First-principles data

r2SCAN+SOC gives electrons in SnNb$_{3}$S$_{6}$ (P6$_{3}$/mcm) (remark: The undoped crystal's own electrons and holes change the coefficient by 10 μV/K or more up to 10²¹ per cm³ at 300 K, up to 10²¹ at 600 K and up to 10²¹ at 900 K, and the second set's often at heavier doping and lower temperature too. Those values, of which some even have their sign reversed, hang on the overlap, and on giving electrons and holes the same relaxation time. r2SCAN can close a real gap. HSE06 gives these bands no gap) a Seebeck coefficient (1e+18 cm⁻³ doping, 900 K) of 40 μV/K, a Seebeck coefficient (1e+19 cm⁻³ doping, 900 K) of 40 μV/K, a Seebeck coefficient (1e+20 cm⁻³ doping, 900 K) of 40 μV/K and a Seebeck coefficient (1e+21 cm⁻³ doping, 900 K) of 47 μV/K.

r2SCAN+SOC gives electrons in Sr$_{4}$Bi$_{2}$S (Cmce) (remark: The undoped crystal's own electrons and holes change the coefficient by 10 μV/K or more up to 10¹⁸ per cm³ at 900 K, and the second set's often at heavier doping and lower temperature too. Those values hang on the gap, and on giving electrons and holes the same relaxation time. r2SCAN usually makes a gap too narrow. HSE06 gives these bands a gap of 0.62 eV) a Seebeck coefficient (1e+18 cm⁻³ doping, 900 K) of -376 μV/K, a Seebeck coefficient (1e+19 cm⁻³ doping, 900 K) of -249 μV/K and a Seebeck coefficient (1e+20 cm⁻³ doping, 900 K) of -138 μV/K.